compound; space group; functional; result; observed
aluminium oxide; No. 12; r²SCAN; E_f -3.25 eV per atom; Al2O3 (phase not stated): formation enthalpy -1676 kJ/mol (298.15 K)
AgBi2SbS6; R3; r2SCAN+rVV10 shifted to the HSE06 gap; "refractive index n (λ → ∞) 3.21; ε_inf 10.3; real refractive index (589 nm) 3.44; birefringence Δn at long wavelengths 0.137; birefringence value (Δn) at λ = 589 nm 0.064; lowest photon energy with direct absorption coefficient α_dir ≥ 1 μm⁻¹ 1.47 eV"; -
Fr3RbTe2; No. 115; HSE; "calculated minimum direct energy gap 2.22 eV; calculated band gap including spin-orbit coupling 2.07 eV; calculated minimum vertical band gap in the presence of SOC 2.10 eV"; -
Ca2Ir4ZnGa3; P-4m2; r²SCAN; "reflectance at 450 nm 56 %; reflectance at 550 nm 57 %; reflectance at 633 nm 59 %; reflectance at 650 nm 59 %"; -
Li3YS3; No. 148; r²SCAN; "yttrium 4d occupation number per atom 1.8; sulfur 3p occupation number per atom 5.1; DOS-weighted average of E − E_VBM over occupied S 3p states -1.49 eV"; -
KAg2NpBr8; No. 2; HSE; calculated bandgap energy 0.49 eV; -
FrBiSe2; No. 166; r2SCAN shifted to the HSE06 gap with spin–orbit coupling; "calculated E_onset − Eg 0.39 eV; lowest photon energy with direct absorption coefficient α_dir ≥ 10 μm⁻¹ 1.80 eV; α at 589 nm (direct transitions only) 18 per μm; ideal solar conversion efficiency of a 0.5 micron thick PV cell without phonon-assisted absorption 22.0 %"; -
C20H28Cu3N4O16; P-1; r2SCAN+rVV10; "carbon 2p occupation number per atom 2.5; DOS-weighted average of E − E_VBM over occupied C 2p states -6.01 eV; oxygen 2p occupation number per atom 4.8; DOS-weighted average of E − E_VBM over occupied O 2p states -4.73 eV"; -